Relaxed structures from a DFT study of NbAl3 (I4/mmm); D022 structure, in hydrostatic tension

They can include metastable forms, forms that only their symmetry keeps from distorting, and reference structures, such as a clean host or a free molecule. Many lattices were held, and may come from another functional.

The crystal (NbAl3), relaxed in r2SCAN with its hydrostatic tensile strain held at 0.8%:
{"group": "I4/mmm", "cell": {"a": 3.862, "c": 8.645}, "sites": [["Al", "2b", 0, 0, 0.5], ["Al", "4d", 0, 0.5, 0.25], ["Nb", "2a", 0, 0, 0]]}

The crystal (NbAl3), relaxed in r2SCAN with its hydrostatic tensile strain held at 2%:
{"group": "I4/mmm", "cell": {"a": 3.906, "c": 8.754}, "sites": [["Al", "2b", 0, 0, 0.5], ["Al", "4d", 0, 0.5, 0.25], ["Nb", "2a", 0, 0, 0]]}

The crystal (NbAl3), relaxed in r2SCAN with its hydrostatic tensile strain held at 4%:
{"group": "I4/mmm", "cell": {"a": 3.98, "c": 8.939}, "sites": [["Al", "2b", 0, 0, 0.5], ["Al", "4d", 0, 0.5, 0.25], ["Nb", "2a", 0, 0, 0]]}

The crystal (NbAl3), relaxed in r2SCAN with its hydrostatic tensile strain held at 6%:
{"group": "I4/mmm", "cell": {"a": 4.053, "c": 9.126}, "sites": [["Al", "2b", 0, 0, 0.5], ["Al", "4d", 0, 0.5, 0.25], ["Nb", "2a", 0, 0, 0]]}

The crystal (NbAl3), relaxed in r2SCAN with its hydrostatic tensile strain held at 8%:
{"group": "I4/mmm", "cell": {"a": 4.126, "c": 9.316}, "sites": [["Al", "2b", 0, 0, 0.5], ["Al", "4d", 0, 0.5, 0.25], ["Nb", "2a", 0, 0, 0]]}

The crystal (NbAl3), relaxed in r2SCAN with its hydrostatic tensile strain held at 10%:
{"group": "I4/mmm", "cell": {"a": 4.197, "c": 9.509}, "sites": [["Al", "2b", 0, 0, 0.5], ["Al", "4d", 0, 0.5, 0.25], ["Nb", "2a", 0, 0, 0]]}

The crystal (NbAl3), relaxed in r2SCAN with its hydrostatic tensile strain held at 12%:
{"group": "I4/mmm", "cell": {"a": 4.268, "c": 9.706}, "sites": [["Al", "2b", 0, 0, 0.5], ["Al", "4d", 0, 0.5, 0.25], ["Nb", "2a", 0, 0, 0]]}

The crystal (NbAl3), relaxed in r2SCAN with its hydrostatic tensile strain held at 14%:
{"group": "I4/mmm", "cell": {"a": 4.338, "c": 9.908}, "sites": [["Al", "2b", 0, 0, 0.5], ["Al", "4d", 0, 0.5, 0.25], ["Nb", "2a", 0, 0, 0]]}

The crystal (NbAl3), relaxed in r2SCAN with its hydrostatic tensile strain held at 18%:
{"group": "I4/mmm", "cell": {"a": 4.474, "c": 10.331}, "sites": [["Al", "2b", 0, 0, 0.5], ["Al", "4d", 0, 0.5, 0.25], ["Nb", "2a", 0, 0, 0]]}

The crystal (NbAl3), relaxed in r2SCAN with its hydrostatic tensile strain held at 20%:
{"group": "I4/mmm", "cell": {"a": 4.539, "c": 10.553}, "sites": [["Al", "2b", 0, 0, 0.5], ["Al", "4d", 0, 0.5, 0.25], ["Nb", "2a", 0, 0, 0]]}

The crystal (NbAl3), relaxed in r2SCAN with its hydrostatic tensile strain held at 16%:
{"group": "I4/mmm", "cell": {"a": 4.406, "c": 10.119}, "sites": [["Al", "2b", 0, 0, 0.5], ["Al", "4d", 0, 0.5, 0.25], ["Nb", "2a", 0, 0, 0]]}

The crystal (NbAl3), relaxed in PBEsol with its hydrostatic tensile strain held at 0.8%:
{"group": "I4/mmm", "cell": {"a": 3.855, "c": 8.644}, "sites": [["Al", "2b", 0, 0, 0.5], ["Al", "4d", 0, 0.5, 0.25], ["Nb", "2a", 0, 0, 0]]}

The crystal (NbAl3), relaxed in PBEsol with its hydrostatic tensile strain held at 2%:
{"group": "I4/mmm", "cell": {"a": 3.899, "c": 8.754}, "sites": [["Al", "2b", 0, 0, 0.5], ["Al", "4d", 0, 0.5, 0.25], ["Nb", "2a", 0, 0, 0]]}

The crystal (NbAl3), relaxed in PBEsol with its hydrostatic tensile strain held at 4%:
{"group": "I4/mmm", "cell": {"a": 3.972, "c": 8.94}, "sites": [["Al", "2b", 0, 0, 0.5], ["Al", "4d", 0, 0.5, 0.25], ["Nb", "2a", 0, 0, 0]]}

The crystal (NbAl3), relaxed in PBEsol with its hydrostatic tensile strain held at 6%:
{"group": "I4/mmm", "cell": {"a": 4.045, "c": 9.127}, "sites": [["Al", "2b", 0, 0, 0.5], ["Al", "4d", 0, 0.5, 0.25], ["Nb", "2a", 0, 0, 0]]}

The crystal (NbAl3), relaxed in PBEsol with its hydrostatic tensile strain held at 8%:
{"group": "I4/mmm", "cell": {"a": 4.118, "c": 9.317}, "sites": [["Al", "2b", 0, 0, 0.5], ["Al", "4d", 0, 0.5, 0.25], ["Nb", "2a", 0, 0, 0]]}

The crystal (NbAl3), relaxed in PBEsol with its hydrostatic tensile strain held at 10%:
{"group": "I4/mmm", "cell": {"a": 4.19, "c": 9.509}, "sites": [["Al", "2b", 0, 0, 0.5], ["Al", "4d", 0, 0.5, 0.25], ["Nb", "2a", 0, 0, 0]]}

The crystal (NbAl3), relaxed in PBEsol with its hydrostatic tensile strain held at 12%:
{"group": "I4/mmm", "cell": {"a": 4.261, "c": 9.705}, "sites": [["Al", "2b", 0, 0, 0.5], ["Al", "4d", 0, 0.5, 0.25], ["Nb", "2a", 0, 0, 0]]}

The crystal (NbAl3), relaxed in PBEsol with its hydrostatic tensile strain held at 14%:
{"group": "I4/mmm", "cell": {"a": 4.331, "c": 9.905}, "sites": [["Al", "2b", 0, 0, 0.5], ["Al", "4d", 0, 0.5, 0.25], ["Nb", "2a", 0, 0, 0]]}

The crystal (NbAl3), relaxed in PBEsol with its hydrostatic tensile strain held at 18%:
{"group": "I4/mmm", "cell": {"a": 4.468, "c": 10.32}, "sites": [["Al", "2b", 0, 0, 0.5], ["Al", "4d", 0, 0.5, 0.25], ["Nb", "2a", 0, 0, 0]]}

The crystal (NbAl3), relaxed in PBEsol with its hydrostatic tensile strain held at 20%:
{"group": "I4/mmm", "cell": {"a": 4.534, "c": 10.537}, "sites": [["Al", "2b", 0, 0, 0.5], ["Al", "4d", 0, 0.5, 0.25], ["Nb", "2a", 0, 0, 0]]}

The crystal (NbAl3), relaxed in PBEsol with its hydrostatic tensile strain held at 16%:
{"group": "I4/mmm", "cell": {"a": 4.399, "c": 10.112}, "sites": [["Al", "2b", 0, 0, 0.5], ["Al", "4d", 0, 0.5, 0.25], ["Nb", "2a", 0, 0, 0]]}

The crystal (NbAl3), relaxed in RPBE with its hydrostatic tensile strain held at 0.8%:
{"group": "I4/mmm", "cell": {"a": 3.904, "c": 8.754}, "sites": [["Al", "2b", 0, 0, 0.5], ["Al", "4d", 0, 0.5, 0.25], ["Nb", "2a", 0, 0, 0]]}

The crystal (NbAl3), relaxed in RPBE with its hydrostatic tensile strain held at 2%:
{"group": "I4/mmm", "cell": {"a": 3.949, "c": 8.865}, "sites": [["Al", "2b", 0, 0, 0.5], ["Al", "4d", 0, 0.5, 0.25], ["Nb", "2a", 0, 0, 0]]}

The crystal (NbAl3), relaxed in RPBE with its hydrostatic tensile strain held at 4%:
{"group": "I4/mmm", "cell": {"a": 4.023, "c": 9.053}, "sites": [["Al", "2b", 0, 0, 0.5], ["Al", "4d", 0, 0.5, 0.25], ["Nb", "2a", 0, 0, 0]]}

The crystal (NbAl3), relaxed in RPBE with its hydrostatic tensile strain held at 6%:
{"group": "I4/mmm", "cell": {"a": 4.097, "c": 9.244}, "sites": [["Al", "2b", 0, 0, 0.5], ["Al", "4d", 0, 0.5, 0.25], ["Nb", "2a", 0, 0, 0]]}

The crystal (NbAl3), relaxed in RPBE with its hydrostatic tensile strain held at 8%:
{"group": "I4/mmm", "cell": {"a": 4.17, "c": 9.437}, "sites": [["Al", "2b", 0, 0, 0.5], ["Al", "4d", 0, 0.5, 0.25], ["Nb", "2a", 0, 0, 0]]}

The crystal (NbAl3), relaxed in RPBE with its hydrostatic tensile strain held at 10%:
{"group": "I4/mmm", "cell": {"a": 4.243, "c": 9.634}, "sites": [["Al", "2b", 0, 0, 0.5], ["Al", "4d", 0, 0.5, 0.25], ["Nb", "2a", 0, 0, 0]]}

The crystal (NbAl3), relaxed in RPBE with its hydrostatic tensile strain held at 12%:
{"group": "I4/mmm", "cell": {"a": 4.314, "c": 9.834}, "sites": [["Al", "2b", 0, 0, 0.5], ["Al", "4d", 0, 0.5, 0.25], ["Nb", "2a", 0, 0, 0]]}

The crystal (NbAl3), relaxed in RPBE with its hydrostatic tensile strain held at 14%:
{"group": "I4/mmm", "cell": {"a": 4.385, "c": 10.038}, "sites": [["Al", "2b", 0, 0, 0.5], ["Al", "4d", 0, 0.5, 0.25], ["Nb", "2a", 0, 0, 0]]}

The crystal (NbAl3), relaxed in RPBE with its hydrostatic tensile strain held at 18%:
{"group": "I4/mmm", "cell": {"a": 4.522, "c": 10.463}, "sites": [["Al", "2b", 0, 0, 0.5], ["Al", "4d", 0, 0.5, 0.25], ["Nb", "2a", 0, 0, 0]]}

The crystal (NbAl3), relaxed in RPBE with its hydrostatic tensile strain held at 20%:
{"group": "I4/mmm", "cell": {"a": 4.589, "c": 10.687}, "sites": [["Al", "2b", 0, 0, 0.5], ["Al", "4d", 0, 0.5, 0.25], ["Nb", "2a", 0, 0, 0]]}

The crystal (NbAl3), relaxed in RPBE with its hydrostatic tensile strain held at 16%:
{"group": "I4/mmm", "cell": {"a": 4.454, "c": 10.25}, "sites": [["Al", "2b", 0, 0, 0.5], ["Al", "4d", 0, 0.5, 0.25], ["Nb", "2a", 0, 0, 0]]}
